Si-doped polar orthorhombic Hf0.5Zr0.5O2 (Pca2₁) with Si on 6.25% of cation sites, (001)-oriented film, ε = -2% (biaxial), one Hf15Zr15Si2O64 special quasirandom structure, monodomain, x1 along the long cell axis, x3 along P referenced to fluorite by r²SCAN+rVV10 (remark: not checked against measurements) → elastic constant C44 76 GPa, elastic constant C55 51 GPa, elastic constant C66 114 GPa
Ir(111)-(2×2)-O (θ = 1/4, fcc sites), C atom (bonded to 3 H and C; 1.8 Å above the adsorbate-free surface's top heavy atom) of intact adsorbed C2H6, adsorbed at an areal density of 0.98/nm² by RPBE ΔSCF on r²SCAN+rVV10 geometries (remark: not checked against measurements) → C 1s XPS chemical shift vs. C bonded to 3 H and C in C2H6 vapor with the adsorbate-free substrate's work function added -1.68 eV
gas-phase reaction GeMe3(CH2Ph) → GeMe3 + CH2Ph by ωB97M(2)//PBE0-D3(BJ) → reaction enthalpy for bond cleavage at 298 K 298.2 kJ mol⁻¹
the reaction RuCl2(CO)2* → RuCl2(CO)* + CO* on Ru(0001) precovered with 4.9 I per nm², 1.02 nm² cell by harmonic transition-state theory on optB88-vdW//rev-vdW-DF2 (remark: the same calculation in rev-vdW-DF2 missed its lab check on clean surfaces' barriers; the barrier may be too low, as DFT didn't follow the whole path) → log₁₀ of the forward rate constant k_f (s⁻¹) at 200 °C 4.6, log₁₀ of the forward rate constant k_f (s⁻¹) at 300 °C 6.0, log₁₀ of the forward rate constant k_f (s⁻¹) at 400 °C 7.0, base-10 logarithm of the per-site reverse rate constant in s⁻¹ at 300 °C and unit coverages -4.1
amorphous InGaZnO4, O atom (of those within 4 Å) whose 1s level changes most at an O vacancy (charge +2) by LAK with a full core hole on r²SCAN geometries (remark: such values missed their lab check; a learned potential made the glass; some sites include a lasting rearrangement of the glass) → site-averaged oxygen K-edge X-ray absorption onset for the 3 atoms bound to 1 indium and 2 zinc (taken at 0.25 Mb after 1 eV broadening and calibration to the experimental peak of ZnO) 531.44 eV, O K-edge XAS centroid (528–548 eV, 1 eV broadening, calibrated to the measured ZnO peak, averaged over 64 sites) 538.42 eV, min E_centroid across 64 sites for O K-edge XAS (528–548 eV, 1 eV broadening, calibrated on the measured ZnO peak) 537.91 eV, max E_centroid across 64 sites for O K-edge XAS (528–548 eV, 1 eV broadening, calibrated on the measured ZnO peak) 539.00 eV, 1σ of the O K-edge XANES centroid (N = 64 sites) 0.26 eV, mean O K-edge absorption centroid energy of the 3 O atoms bonded to 2 Ga and 2 Zn (window 528–548 eV, broadening 1 eV, energy scale calibrated to the measured peak of ZnO) 538.67 eV
Ir substituting for Ta in amorphous Ta4N5, averaged over sites by RPBE on r²SCAN geometries (remark: not checked against measurements; a learned potential made the glass; sites were chosen for an easy hop of the host's atom) → vacancy-mediated migration barrier into an adjacent Ta vacancy 1.08 eV
aqueous equilibrium HP2O7³⁻ ⇌ P2O7⁴⁻ + H⁺, ligand, in any protonation state: pyrophosphate by r²SCAN-D4/SMD//B3LYP-D4 with no outer waters and a literature proton hydration energy (remark: the same calculation in ωB97M-V/SMD missed its lab check; the method's mean absolute error on like measurements is 3.4 log units) → acidity constant pK_a at 25 °C 15.7
a-InGaZnO (In:Ga:Zn = 4:1:1), O atom (bonded to 4 In; 3.22 Å from the defect) at an O vacancy (charge 0; the missing O was bonded to 3 In and 1 Zn; nearest metals Zn at 1.9 Å, In at 2.0 Å, In at 2.1 Å, In at 2.3 Å and In at 3.7 Å) by HSE06 on r²SCAN geometries (remark: such values missed their lab check; a learned potential made the glass; it may ionize in a larger cell) → electric quadrupole coupling constant C_Q of the O-17 nucleus -1.22 MHz